DFT results

crystal & symmetry & case & functional & remark & result \\
\hline
ZnInGaO$_4$ (indium gallium zinc oxide) & R3m, no. 160 & Si$_{\mathrm{Zn}}$ center, ordered host, 1×10²⁰ defects per cm³ in charge state +2, excluding free-carrier scattering & HSE06 (partly with r2SCAN force constants) + T-matrix and Boltzmann transport & the same calculation in r2SCAN missed its lab check on dopants that give free carriers; the defect's scattering is probably a little low; the real, disordered material conducts heat much less well & mean phonon-defect scattering rate (0.5 THz) 0.12 ns⁻¹; mean phonon-defect scattering rate (1 THz) 3.4 ns⁻¹ \\
wurtzite zinc(II) oxide & P6$_3$mc, no. 186 & Ru$_{\mathrm{Zn}}$ center, N$_{defect}$ = 1e20 cm^-3, charge state +2, free-carrier scattering omitted & r2SCAN + T-matrix and Boltzmann transport & this method missed its lab check on dopants that give free carriers; the defect's scattering is probably a little low & mean phonon-defect scattering rate (1.5 THz) 71 ns⁻¹; mean phonon-defect scattering rate (2 THz) 45 ns⁻¹; mean phonon-defect scattering rate (3 THz) 67 ns⁻¹; mean phonon-defect scattering rate (4 THz) 62 ns⁻¹ \\
4H-SiC & P63mc & Al on C's site, 4H polytype, hexagonal (h) C site, charge +3, 2 unpaired electrons, Al relaxed off the site, like an interstitial beside a vacancy, no free-carrier scattering, 1e20 defects/cm³ & PBEsol (partly with r2SCAN force constants) + T-matrix and Boltzmann transport & the same calculation in r2SCAN missed its lab check on dopants that give free carriers; the defect's scattering is probably a little low; leaves out scattering by the defect's spin or reorientation; from a small supercell, whose images affect the defect strongly & mean phonon-defect scattering rate (2 THz) 2.5 ns⁻¹; mean phonon-defect scattering rate (3 THz) 43 ns⁻¹; mean phonon-defect scattering rate (4 THz) 210 ns⁻¹; mean phonon-defect scattering rate (6 THz) 280 ns⁻¹; mean phonon-defect scattering rate (8 THz) 210 ns⁻¹; mean phonon-defect scattering rate (12 THz) 200 ns⁻¹ \\
bixbyite indium(III) oxide & Ia$\bar{3}$, no. 206 & Co$_{\mathrm{In}}$ center, S$_6$-symmetric In site, q = +1, 1 unpaired electron(s), no free-carrier scattering, 1×10²⁰ cm⁻³ & r2SCAN + T-matrix and Boltzmann transport & this method missed its lab check on dopants that give free carriers; the defect's scattering is probably a little low; leaves out scattering by the defect's spin or reorientation; the change in the bonds probably reaches beyond the atoms calculated & mean phonon-defect scattering rate (0.5 THz) 0.012 ns⁻¹; mean phonon-defect scattering rate (1 THz) 0.18 ns⁻¹; mean phonon-defect scattering rate (1.5 THz) 0.89 ns⁻¹; mean phonon-defect scattering rate (2 THz) 3.0 ns⁻¹; mean phonon-defect scattering rate (3 THz) 28 ns⁻¹; mean phonon-defect scattering rate (4 THz) 50 ns⁻¹ \\